Computed values

Compound, Space group, Case, Method, Remark, Result
"orthorhombic antipolar Hf₀.₅Zr₀.₅O₂ (space group No. 61, Pbca) containing silicon on 6.25% of its cation sites", -, "stress-free, Hf₁₅Zr₁₅Si₂O₆₄ SQS supercell, one configuration", HSE06 on r²SCAN+rVV10 geometries, not checked against measurements, highest filled level relative to the polar Pca21 phase's (aligned at the anions) 0.11 eV; lowest empty level relative to the polar Pca21 phase's (aligned at the anions) -0.24 eV
the gas-phase dissociation SiClI⁺ → SiI⁺ + Cl, -, -, ωB97M-V//ωB97X-D3(BJ), not checked against measurements, dissociation energy at 0 K 2.36 eV
gas-phase reaction Si(NMe2)3(Me-amd) → Si(NMe2)3 + Me-amd, -, "Me-amd: N,N'-dimethylacetamidinato", r²SCAN-D4//PBE0-D3(BJ), not checked against measurements, bond dissociation enthalpy at 298 K 372.9 kJ/mol
α-quartz SiO2(0001) with 9.7 geminal silanols per nm², -, "C atom (in C12H31N4W; bonded to N and 3 C; one of 2 alike) of reacted W(NtBu)2(NMe2)2 (turned into C12H31N4W (with H from the slab, on O)), coverage 0.70 per nm²", r²SCAN+rVV10, other products may be lower, bond length C-N 1.43 Å; shortest bond length C-C 1.53 Å; longest bond length C-C 1.54 Å; height above the adsorbate-free surface's top heavy atom 5.1 Å
HfNiGe (hafnium nickel germanide), Pnma, r2SCAN-optimized geometry with lattice parameters b < a < c, LAK, -, "product ρλ of resistivity and mean free path (constant mean free path, along a) 199 ×10⁻¹⁶ Ω m²; product ρλ of resistivity and mean free path (constant mean free path, along b) 87.7 ×10⁻¹⁶ Ω m²; product ρλ of resistivity and mean free path (constant mean free path, along c) 137 ×10⁻¹⁶ Ω m²; product ρλ of resistivity and mean free path (constant mean free path, from the conductivity's mean over directions) 126 ×10⁻¹⁶ Ω m²"
diamond-cubic germanium, Fd-3m, "substitutional zinc atom (Zn_Ge), defect charge -2, carrier-phonon scattering not included", HSE06 (partly with r²SCAN force constants) + T-matrix and Boltzmann transport, the same calculation in r2SCAN missed its lab check on dopants that give free carriers, threshold defect concentration (lowering the lattice thermal conductivity at 300 K by 10%) 2.4e+19 cm⁻³; threshold defect concentration (lowering the lattice thermal conductivity at 300 K by 50%) 4.9e+20 cm⁻³
anatase (titanium dioxide), -, zinc atom occupying a titanium lattice site (Zn_Ti), r²SCAN, the spin is unsure; this charge state isn't settled, "local moment on the Zn atom (charge +1, in its PAW sphere) 0.00 μB"
wurtzite AlN with Ga on 8.33% of the cation sites and Y on 8.33% of the cation sites, -, "stress-free, one quasi-random Al40Ga4Y4N48 cell", r²SCAN, not checked against measurements, lattice constant a 3.172 Å; lattice constant c 5.060 Å
the reaction CH3N* → CH2N* + H* on Ru/Si-terminated CsCl-type RuSi(110), -, -, RPBE//rev-vdW-DF2, not checked against measurements, reaction energy (each species adsorbed separately) 0.36 eV
HfZrO4, Pc, "C on O's site next to a vacancy of O, polar orthorhombic phase, Hf and Zr in alternate (001) planes, charge +3, spin 1/2, on the O site with 1 Hf and 2 Zr at a mean 2.11 Å and the O site with 2 Hf and 1 Zr at a mean 2.11 Å, about C1 symmetry, nucleus: Zr with 6 O at 2.04 to 2.28 Å and 1 C at 2.27 Å, 2.27 Å from the atom with the most spin", HSE, -, quadrupole coupling eQVzz/h of ⁹¹Zr -63.7 MHz; field-gradient asymmetry η 0.82; net spin on the atom (in its Voronoi cell) 0.052 electrons; net s spin on the atom (in its PAW sphere) 0.003 electrons; net p spin on the atom (in its PAW sphere) 0.002 electrons; net d spin on the atom (in its PAW sphere) 0.037 electrons
"SiCl₃I* dissociation into SiCl₃* + I* on ScSi(010) (Sc/Si termination, c < a < b setting)", -, -, harmonic transition-state theory on r²SCAN+rVV10//rev-vdW-DF2, "the same calculation in rev-vdW-DF2 missed its lab check on barriers; the program warned about an electronic state; it probably has a faster way to split; no saddle, as the path falls straight to the products; a reactant or product has no intact minimum", "log10 of the backward rate constant in s⁻¹ (300 °C, per site at unit coverages) 2.0"
tantalum disilicide(10-11) surface, P6₄22, outer planes as cut: Si/TaSi/Ta/TaSi at depths of 0.0/0.5/1.1/1.7 Å, r²SCAN+rVV10//rev-vdW-DF2, not checked against measurements, surface energy (at mid-range chemical potentials) 2.50 J/m2